DFT results

| Compound | Symmetry | System | Functional | Remark | Result |
|---|---|---|---|---|---|
| PbGeS₃ | Pnma, no. 62 | - | DFT (r2SCAN) | without LO-TO splitting | highest-frequency Γ mode without LO–TO splitting 345 cm-1 |
| SbSBr | Pnma | - | r2SCAN+D4 | - | Raman shift of the most intense peak 121 cm-1; Raman scattering efficiency of the strongest peak above 50 cm⁻¹ 3432.5 10⁻⁹ per cm and steradian; total Raman scattering efficiency above 50 cm⁻¹ (excluding LO modes) 12827.8 10⁻⁹ per cm and steradian; contribution of the strongest Raman mode to the total peak area above 50 cm⁻¹ (without longitudinal optical modes) 27 %; ω_max(Γ) without LO-TO splitting 328 cm-1 |
| Na₂CuAs | Cmcm, no. 63 | gap: HSE06, wavelength: 589, thickness: 500 | an independent-particle absorption spectrum (r2SCAN+rVV10, shifted to HSE06's gap) | - | theoretical blueshift of the optical absorption onset from the electronic band gap 0.34 eV; spread in the absorption edge across light polarizations 0.49 eV; absorption coefficient at 589 nm 28.26 per μm; theoretical maximum solar cell efficiency for a film 500 nm thick 25.3 %; birefringence at a wavelength of 589 nm 1.704 |
| CsRhAs | P4/nmm, no. 129 | - | r2SCAN+rVV10 | - | area-normalized exfoliation energy 17.7 meV/Å² |